First-principles data

[DFT-r2SCAN] Be5Zn [F-43m]: density of states within about 0.2 eV of the Fermi energy = 0.107 states/eV per atom, Drude ħω_p (rms average over x, y and z) = 5.119 eV, orientationally averaged ρλ figure of merit = 17.96 10⁻¹⁶ Ω m²
[r2SCAN+rVV10+SOC] Ba4Pb2BiAsSb2 [Pm], lattice fixed to that of Ba4Hg2BiAsSb2: density of states within about 0.2 eV of the Fermi energy = 0.180 states/eV per atom
[rVV10] Ca2HgNP [P4/mmm]: density of states within about 0.2 eV of the Fermi energy = 0.280 states/eV per atom
[DFT-PBEsol] ScTaC2 [R-3m], lattice fixed to that of YTaC2: density of states within about 0.2 eV of the Fermi energy = 0.158 states/eV per atom, average Fermi velocity = 6.094 10⁵ m/s, Drude ħω_p (rms average over x, y and z) = 3.534 eV, basal-plane Drude plasma energy ħω_p = 3.656 eV, c-axis Drude plasma frequency = 3.275 eV, orientationally averaged ρλ figure of merit = 25.59 10⁻¹⁶ Ω m²
[LAK] ordered Hf0.5Zr0.5SiAs [P4mm] (remark: doubtful): density of states within about 0.2 eV of the Fermi energy = 0.300 states/eV per atom
[DFT-PBEsol] MgZr2Ti [P4/mmm]: density of states within about 0.2 eV of the Fermi energy = 0.933 states/eV per atom, shear modulus (VRH average) = 36.90 GPa, VRH-averaged elastic modulus E = 95.62 GPa, C11 = 153.2 GPa, C12 = 33.99 GPa, C13 = 59.95 GPa
[DFT-r2SCAN] LiSr2NTe [P4/mmm], lattice fixed to that of LiCa2NTe: density of states within about 0.2 eV of the Fermi energy = 0.119 states/eV per atom
[DFT (LDA)] In3Sb2 [P-3m1]: density of states within about 0.2 eV of the Fermi energy = 0.364 states/eV per atom
[optB88-vdW] AgScZr2 [Pmm2]: density of states within about 0.2 eV of the Fermi energy = 1.177 states/eV per atom, average Fermi velocity = 2.270 10⁵ m/s
[DFT-PBEsol] Zr2Rh6B [Fm-3m]: density of states within about 0.2 eV of the Fermi energy = 0.637 states/eV per atom, shear modulus (VRH average) = 114.0 GPa, VRH-averaged elastic modulus E = 296.0 GPa, C11 = 375.7 GPa, C12 = 179.0 GPa, C44 = 125.9 GPa
[LDA (VWN)] NbNi2 [Immm]: density of states within about 0.2 eV of the Fermi energy = 0.735 states/eV per atom, average Fermi velocity = 3.612 10⁵ m/s
[DFT-PBEsol] MgTaSb [P4/nmm]: density of states within about 0.2 eV of the Fermi energy = 0.749 states/eV per atom, Drude ħω_p (rms average over x, y and z) = 3.336 eV, basal-plane Drude plasma energy ħω_p = 3.825 eV, c-axis Drude plasma frequency = 2.031 eV, orientationally averaged ρλ figure of merit = 14.95 10⁻¹⁶ Ω m², ab-plane ρ × λ = 11.74 10⁻¹⁶ Ω m²
[DFT-r2SCAN] TiVS3Se [Cm]: density of states within about 0.2 eV of the Fermi energy = 0.329 states/eV per atom, DOS spin polarization near EF = 76.55 %, maximum site-projected spin moment = 1.199 μB
[rev-vdW-DF2] Zr4FePd [P4/mmm]: density of states within about 0.2 eV of the Fermi energy = 1.040 states/eV per atom, DOS spin polarization near EF = -2.37 %, maximum site-projected spin moment = 0.878 μB
[DFT-HSE06] InAl2NSb2 [Imm2]: density of states within about 0.2 eV of the Fermi energy = 0.030 states/eV per atom
[DFT (LDA)] RuAg [P4/mmm]: density of states within about 0.2 eV of the Fermi energy = 1.304 states/eV per atom, average Fermi velocity = 3.912 10⁵ m/s
[DFT (LDA)] Ba2Sr2Zn [P4/mmm]: density of states within about 0.2 eV of the Fermi energy = 1.270 states/eV per atom
[DFT-HSE06] W5Ru3 [Pm], lattice fixed to that of W5Mo3: density of states within about 0.2 eV of the Fermi energy = 0.591 states/eV per atom
[rev-vdW-DF2] Au2SnSTe2 [P3m1]: density of states within about 0.2 eV of the Fermi energy = 0.531 states/eV per atom
[TASK] Sr2NiCuSb2 [P-6m2], (0001) plane strained biaxially by -2.4%: density of states within about 0.2 eV of the Fermi energy = 0.378 states/eV per atom
[WC] Ti2MoCu [P4/mmm]: density of states within about 0.2 eV of the Fermi energy = 0.990 states/eV per atom, average Fermi velocity = 3.200 10⁵ m/s
[r2SCAN+SOC] Zr4AgGa [I422], -1.6% strain applied along the [100] axis: density of states within about 0.2 eV of the Fermi energy = 1.057 states/eV per atom
[DFT-HSE06] ZrNbSe4 [I-4m2], -1% strain applied along the [001] axis: density of states within about 0.2 eV of the Fermi energy = 0.320 states/eV per atom
[DFT-PBEsol] Mn2AlPb [I4mm]: density of states within about 0.2 eV of the Fermi energy = 0.777 states/eV per atom, average Fermi velocity = 1.749 10⁵ m/s, shear modulus (VRH average) = 68.58 GPa, VRH-averaged elastic modulus E = 174.0 GPa, C11 = 264.7 GPa, C12 = 51.77 GPa
[DFT-PBEsol] CaCdGe [P4/nmm]: density of states within about 0.2 eV of the Fermi energy = 0.213 states/eV per atom, shear modulus (VRH average) = 32.77 GPa, VRH-averaged elastic modulus E = 81.80 GPa, C11 = 106.3 GPa, C12 = 21.73 GPa, C13 = 32.55 GPa
[BEEF-vdW] ordered Sc2In0.5Al0.5 [P-6m2], +3% [0001]/[1-100] shear strain: density of states within about 0.2 eV of the Fermi energy = 1.393 states/eV per atom, energy difference ΔE with respect to the unstrained lattice = 2.768 meV per atom, shear component of the stress tensor = 1.325 GPa
[DFT (LDA)] Ca2RhLiN [P4/mmm]: density of states within about 0.2 eV of the Fermi energy = 0.501 states/eV per atom
[MVS] Ba2N2H [C2/c]: density of states within about 0.2 eV of the Fermi energy = 0.400 states/eV per atom
[optB86b-vdW] IrRhCuGa [F-43m]: density of states within about 0.2 eV of the Fermi energy = 0.990 states/eV per atom, average Fermi velocity = 3.599 10⁵ m/s
[DFT-PBEsol] Cu6Ge2S [P-62m], on the lattice of Pd6Ge2S: density of states within about 0.2 eV of the Fermi energy = 0.327 states/eV per atom
[DFT-r2SCAN] ScYAuAg [F-43m]: density of states within about 0.2 eV of the Fermi energy = 0.630 states/eV per atom, average Fermi velocity = 4.703 10⁵ m/s, shear modulus (VRH average) = 23.35 GPa, VRH-averaged elastic modulus E = 64.63 GPa, C11 = 123.7 GPa, C12 = 77.00 GPa
[BEEF-vdW] AgNi5 [Pmmm]: density of states within about 0.2 eV of the Fermi energy = 1.594 states/eV per atom, DOS spin polarization near EF = -78.73 %, maximum site-projected spin moment = 0.672 μB